DFT results

When the reaction H2O2* → OOH* + H* on Mo(110) precovered with 2.9 (CH3)3CN per nm² (1.75 nm² cell) is calculated with r²SCAN+rVV10//rev-vdW-DF2 (remark: the same calculation in rev-vdW-DF2 missed its lab check on clean surfaces' barriers; only an estimate, as no saddle converged; a reactant or product has no intact minimum; the clean surface's cell may differ in width; the clean surface's value is doubtful), the transition-state energy relative to that on the clean surface, both referenced to the gas phase is -0.13 eV.